Computed values

| Crystal | Symmetry | Theory | Result |
|---|---|---|---|
| L21 Pd$_2$MnGe | - | r2SCAN, from the optical spectrum | intraband plasma energy ħω_p 6.42 eV |
| Ni6SiAs | P4/mmm | r2SCAN | magnetization M 0.00 μB per atom |